Calculated properties

[MS-B86bl] LaRuZn [P-62m], (10-10) surface, 12.0 Å film: work function φ = 2.63 eV
[hybrid DFT (HSE06)] La₄RuZn₂ [C2/m], Co substituting for Ru (CoRu), 1 in 4: N(E) within ~0.4 eV of EF = 0.711 states/eV per atom
[DFT (r2SCAN)] Sc₆FeSe₂ (101̄0) [P6̄2m], 19.0 Å film (remark: doubtful: the cells may differ in a second way, such as a distortion that only some of them made, so their differences needn't come from the stated change): N(E) within ~0.2 eV of EF = 0.914 states/eV per atom
[rVV10] HfZr₃Ti₂S₄Se₈ [P1]: volume = 24.0 A^3/atom
[v2-sregTM] Ca₂Pd₆Sb (110) [C2/m], 9.7 Å film: work function φ = 3.40 eV
[HSE12] YTiGe (100) [I4/mmm], 4.0 Å film (remark: doubtful: it includes the strain energy of another functional's geometry): surface energy σ = 1.58 J/m²
[r2SCAN+SOC] ScNb₂Rh₉ [P4/mmm], neutral Nb-on-Rh antisite defect (NbRh) (site 4 of 4), 48-atom cell: N(E) within ~0.4 eV of EF = 0.704 states/eV per atom
[DFT (r2SCAN)] ZrCd3 [Pm-3m]: heat of formation = -0.14 eV atom⁻¹
[hybrid DFT (HSE06)] Co₂FeIn [Immm]: computed bandgap energy = 0.00 eV
[DFT (r2SCAN)] InGa3N4 [I-42m], (100) surface, 6.9 Å film: surface energy σ = 2.62 J/m²
[DFT (PBEsol)] ordered SnS₀.₂Se₀.₈ [I4/mmm]: computed bandgap energy = 0.00 eV
[hybrid DFT (HSE06)] BaYAgS₂Se [Cmcm]: computed widest band gap in the vicinity of the Fermi level = 2.337 eV, computed electronic gap between occupied and empty levels = 2.337 eV
[CAM-B3LYP] K₃NO₃ [I4cm], S substituting for O (SO) (6-fold site), 1 in 12: computed electronic gap between occupied and empty levels = 4.832 eV
[hybrid DFT (HSE06)] BaCu₂Sb₂Se₆ [P1̄], neutral Cu-site vacancy (VCu), 33-atom cell: computed widest band gap in the vicinity of the Fermi level = 1.057 eV, computed electronic gap between occupied and empty levels = 0.000 eV
[rev-vdW-DF2] Hf₂Mo₂C₃ [P1̄], neutral Hf interstitial (Hfᵢ), 35-atom cell: N(E) within ~0.4 eV of EF = 0.393 states/eV per atom
[DFT (r2SCAN)] Si5C [P-3m1], Ge substituting for C, 1 in 6: N(E) within ~0.4 eV of EF = 0.054 states/eV per atom
[SevenNet-l3i5 (machine-learned potential)] FeIr4ZnGa2 [P4/mmm], Ge substituting for Ga (site 1 of 2), 1 in 8 (remark: doubtful: it relaxed to a cell whose proportions differ from the given one's by over 8%): ΔE_sub = 0.48 eV
[mBEEF] ScURe4 [P63mc] (remark: doubtful: it includes the strain energy of another functional's geometry): enthalpy of mixing ΔH_mix from the P63/mmc end members URe₂ and ScRe₂ = 94.91 meV atom⁻¹
[hybrid DFT (HSE06)] Nb₄IrPd₃Si₄ [Pm], Ta substituting for Nb (TaNb) (site 3 of 4), 1 in 8: N(E) within ~0.4 eV of EF = 0.371 states/eV per atom
[HISS] K₂LiGaAs₂ (110) [Cmce], 4.8 Å film: computed bandgap energy = 1.71 eV
[hybrid DFT (HSE06)] NbCo₆Al₅ [Cmmm] (remark: doubtful: it includes the strain energy of another functional's geometry): heat of formation = -0.45 eV atom⁻¹
[rVV10] VPtS₄ [C2/m], neutral S-site vacancy (v(S)) (next to 2 Pt and 1 V), 36-atom cell, from the pure elements: E_f = 1.39 eV
[DFT (PBEsol)] AgAu₅O₄ [C2/m]: volume = 16.0 A^3/atom
[hybrid DFT (HSE06)] CaMg₂AsBi [P3m1], Ge substituting for Bi (GeBi), 1 in 9: computed widest band gap in the vicinity of the Fermi level = 1.096 eV, computed electronic gap between occupied and empty levels = 0.000 eV